DFT results

crystal; space group; system; theory; remark; result
Ti2WAl2; P4/mbm; -; rev-vdW-DF2; doubtful: it includes the strain energy of another functional's geometry; formation energy -0.15 eV/atom
In2AlPAs2; P3m1; at 1.5 GPa; DFT-PBEsol; -; hole mass (harmonic mean over directions) 0.118 m_e
tetragonal MnN; #139; +2% biaxial (001) strain at constant perpendicular cell length; PBEsol+DMFT; -; theoretical band gap 0.00 eV
trigonal GeSc4Se7; #164; -; DFT (LDA); -; theoretical band gap 0.61 eV
Pb2GeF8; C2/m; -; WC; doubtful: it includes the strain energy of another functional's geometry; formation energy -2.53 eV/atom
VInO4-V; -; +1% (100) biaxial strain; DFT-PBEsol; doubtful; mean electron effective mass 2.37 m_e
Mo3S2Se4; Cm; -; HSE06+D3(BJ); -; theoretical smallest direct gap 1.991 eV
tetragonal TaSe2; #136; -; hybrid DFT (HSE06); -; density of states within about 0.2 eV of the Fermi level 0.420 states/eV per atom
tetragonal CoW4Nb5; #123; +1.5% (100) biaxial strain; DFT (r2SCAN); "not the ground state; doubtful"; volume 16.6 Å³/atom
Pd2CoNi4; Imm2; -; DFT-PBEsol; -; volume 11.7 Å³/atom
monoclinic NiPt3Ge4; #6; -; r2SCAN+rVV10; -; formation energy -0.43 eV/atom
monoclinic CuAg2S2; #14; pressurized to 8 GPa; WC; -; theoretical band gap 0.00 eV